Q: What does HSE06 ΔSCF on r2SCAN+rVV10 geometries give for a surface Zr atom (bonded to 6 O, and to O of the adsorbate; 1.1 Å below the adsorbate-free surface's top heavy atom) beside intact adsorbed SiMe3(OMe) on bare monoclinic-phase ZrO2 (-111) substrate (adsorbed at an areal density of 0.75/nm²) (remark: its lab check passed, but had no case like this; at best metastable, as a reacted form is lower; less sure for a transition metal in a compound)?
A: The Zr 3d5/2 binding energy shift relative to the substrate peak is 0.31 eV.